compound, case, functional, remark, result
m-HfO2(-111) fluorinated to 18.3 F atoms/nm², "one impact of a neutral 25 eV Ar atom, incident at 30° from the normal, on a line that passes 1.72 Å from F 1.0 Å above the top and 1.09 Å from Hf 0.5 Å below the top, slab at 0 K, at the moment of the greatest force on the projectile", r2SCAN molecular dynamics, "one trajectory, not a mean", force on the bombarding species 25.5 eV/Å; internuclear distance between the projectile and the closest Hf atom 1.88 Å; height of the topmost host atom minus that of the projectile -1.22 Å; instantaneous projectile kinetic energy 13.59 eV
gas-phase oxidative addition Pt(CH3)2(cod) + SiH2Cl2 → Pt(SiH2Cl)(CH3)2(cod)Cl, "cod: 1,5-cyclooctadiene", PBE0-D3(BJ)//ωB97X-D3(BJ), the same calculation in ωB97M-V missed its lab check on transition metals' reaction enthalpies, reaction enthalpy ΔHr (298 K) 26.6 kJ/mol
adsorbate-free Au(111) surface, "ordered monolayer of the amine C4H11N (R-NH2 → RNH2*, R = butyl), molecular coverage 3.92 nm⁻², 2 per periodic cell", rev-vdW-DF2, this kind of calculation missed its lab check; such changes were mostly too negative; without the herringbone reconstruction; not every molecule is bonded to the surface, work function shift ΔΦ on coating -1.85 eV
gas-phase dissociation PdH(hfac) → PdH + hfac, hfac: hexafluoroacetylacetonato, ωB97M-V//ωB97X-D3(BJ), not checked against measurements, BDE at 0 K 2.71 eV
SiO2 on Si3N4, O atom (bonded to 2 Si at 1.60 to 1.61 Å with an angle of 130°; 5.0 Å from the defect's centre; 1.5 Å into the amorphous SiO2 from the interface) at an O vacancy (charge 0; 5.1 Å into the amorphous SiO2 from the interface) in a stack, HSE06 ΔSCF, atoms' shifts narrowly missed their lab check; one small model of the interface, O 1s binding energy shift relative to the average inside the defect-free amorphous SiO2 -0.15 eV
amorphous In-Zn oxide (In:Zn = 1:5), "O atom (neighbours Zn at 1.91 Å (which has 4 O), Zn at 1.93 Å (4 O), In at 2.02 Å (5 O)), defect-free, quenched sample 6, 1 eV broadening, energy scale calibrated to ZnO's measured peak", r2SCAN with a full core hole, such values missed their lab check; a learned potential made the glass, "oxygen K-edge photoabsorption onset (defined by σ reaching 0.25 Mb) 531.33 eV; centroid energy of the O K-edge absorption spectrum between 528 and 548 eV 538.77 eV; O K-edge XAS peak position (1st of 4 peaks) 533.9 eV; E_peak (O K-edge XAS, 2nd of 4 peaks) 537.4 eV; position of the 3rd of 4 oxygen K-edge X-ray absorption peaks 539.1 eV; O K-edge XANES peak energy (peak 4 of 4) 546.5 eV"
"N,N'-dimethylacetamidinate complex Al(Me-amd)(CH3)2 adsorbed on Ni(111)", "Me-amd: N,N'-dimethylacetamidinate", rev-vdW-DF2, this method missed its lab check on binding energies, harmonic Gibbs free energy of adsorption at 10 Pa and 200 °C -0.16 eV; harmonic Gibbs free energy of adsorption at 10 Pa and 300 °C 0.18 eV
chlorine-covered germanium (001) 2×1 surface, "reaction GeCl2(g) + Cl* → GeCl3* (insertion in a surface bond) at a surface Sn atom next to Ge, A = 2.56 nm² per surface cell", r2SCAN+rVV10, -, TS distance between the Ge and Sn atoms that become bonded 2.77 Å; TS distance between the Ge and Cl atoms that become bonded 2.43 Å; d(Sn–Cl) at the TS (bond cleaved) 2.66 Å; lower bound on the imaginary frequency of the transition state 76 cm⁻¹
"bare Ge(100), with buckled dimers (p(2×2))", "one impact of a neutral 15 eV Ar atom, incident along the normal, aimed at a point 0.1 Å from the middle of the widest gap between the top atoms, on a line that passes 1.88 Å from Ge 1.6 Å below the top and 0.26 Å from Ge 3.0 Å below the top, slab at 0 K, depths below the host's highest atom, negative above it", r2SCAN molecular dynamics, "one trajectory, not a mean", projectile kinetic energy at 1.3 fs 15.03 eV; projectile kinetic energy at 8.9 fs 15.01 eV; projectile kinetic energy at 16.6 fs 14.83 eV; projectile kinetic energy at 24.3 fs 14.12 eV; projectile kinetic energy at 32.4 fs 11.79 eV; projectile kinetic energy at 41.9 fs 6.10 eV
sapphire (aluminum(III) oxide), "oxygen vacancy next to a lanthanum atom occupying an aluminum lattice site, charge -1, spin 1/2, about C1 symmetry, nucleus: O with 4 Al at 1.86 to 2.06 Å, 2.9 Å from the atom with the most spin", DD-PBE0 on HSE06 geometries, -, isotropic ¹⁷O hyperfine constant A_iso -24.9 MHz; ¹⁷O anisotropic hfi parameter (A∥ − a)/2 -2.96 MHz; e²qQ/h for ¹⁷O 2.75 MHz; Voronoi atomic spin population ρ 0.024 electrons
low-k organosilicate glass (SiCOH) with a 1:3 CH3:Si ratio (Si30C10O55H30 supercell), "reaction Si-CH3 + HBr → Si-Br + CH4 of one molecule with one Si-CH3 bond, for one representative 1.83 Å Si–C bond, attacked Si coordinated by 3 O and 1 C, leaving C by 3 H and 1 Si, at 110°, 110° and 112° to the breaking bond", PBE0-D3(BJ) on r2SCAN+rVV10 geometries, the glass is a bond-switching model, calculated E_LUMO − E_HOMO at Γ for the starting cell without the molecule 8.00 eV; calculated HOMO–LUMO gap of the reactant-complex cell at Γ 7.15 eV; calculated Γ-point band gap of the cell at the transition state 5.75 eV; calculated Eg(Γ) of the product cell 7.51 eV
amorphous SiO2 slab bearing 4.1 OH per square nanometer of surface, "band of the bend of OH bonded to Ru and Si (mixed with the bend of OH bonded to Si; one mode per cell) at the reacting site before the step O-H* + O-Ru(EtCp)* → (O)2Ru* + EtCpH (earlier: Ru(EtCp)(dmpd) binds at O-H and loses dmpd as Hdmpd; dmpd = 2,4-dimethylpentadienyl), in-plane cell area of 1.5 nm²", DFT-PBEsol, "not checked against measurements; one small patch, and a learned potential made the glass", IR intensity per cell with the field normal to the surface 1.0 km/mol
the aqueous half-reaction [WO2F2(H2O)2] + e⁻ ⇌ [WOF2(OH)2]⁻ + H2O, -, LC-ωPBE-D3(BJ)/SMD//B3LYP-D4 with no outer waters and a literature proton hydration energy, the same calculation in ωB97M-V/SMD missed its lab check; the method's mean absolute error on like measurements is 0.44 V, standard redox potential (vs. SHE) -0.37 V
Mo(CH3)F5(a) → MoF5(a) + CH3(a) on the molybdenum (111) surface, -, harmonic transition-state theory on RPBE//rev-vdW-DF2, "a lower path, on which other bonds change too, may exist; only an estimate, as no saddle converged", "log10(kf/s⁻¹) at 200 °C 1.6; log10(kf/s⁻¹) at 300 °C 3.6; log10(kf/s⁻¹) at 400 °C 4.9; log10 kb (s⁻¹ per site, unit coverages) at 300 °C -5.7"
Hf(NH3)F4(ads) → Hf(NH3)F3(ads) + F(ads) on HfN(100) with mixed Hf/N termination, -, rev-vdW-DF2, -, "d(Hf–F) at the transition state for the bond being cleaved 3.30 Å; abs(ν_imag) at the TS, rigid slab 47 cm⁻¹; net adsorbate charge at the transition state from Bader analysis -1.08 e; zero-point vibrational energy correction to the forward reaction barrier -0.02 eV"
gaseous FNO2, name: nitryl fluoride, binary-encounter-Bethe (BEB) theory on Hartree-Fock orbitals with an ωB97M-V threshold, this method missed its lab check, maximum total electron ionization cross section σ_max 4.71 Å²